## second transition state in the aqueous oxidation of the Si-Si bond of SiH(SiH3)(OH)-SiH3 (a cluster model of silicon) by peracetic acid with HF, 3 further explicit waters, etchant at 1 mol/L, its parts already together, multistep oxidation; at this point: Si-O forms, Si-Si breaks, O-O breaks and H transfer
ωB97M-V/SMD//B3LYP-D4 results
Si-Si Wiberg bond order (bond to the leaving group): 0.80
intrinsic atomic orbital charge on the central Si: 0.82 e
intrinsic atomic orbital charge on the leaving Si: 0.34 e

## an extra Ni atom in amorphous Zn2SiO4, mean over cells' lowest sites
PBEsol on r2SCAN geometries results
remark: not checked against measurements; a learned potential made the glass
transition level above valence band (+3/+2): 0.36 eV
transition level above valence band (+2/+1): 1.39 eV

## germanium-I, O_i–Al_Ge, at the measured lattice, charge -1, Cs symmetry, local vibrational mode: the 2nd highest of 4
PBEsol results
harmonic wavenumber (64-site cell, one k-point): 515 cm-1

## 4H-carborundum in P6_3mc, point defect Os_Si, 4H, charge state -1, S = 1/2, hexagonal Si site, approximately Cs symmetry
PBEsol on HSE06 geometries results
net spin on all the C atoms: 0.35 electrons
net spin on all the Os atoms: 0.29 electrons
net spin on all the Si atoms: 0.36 electrons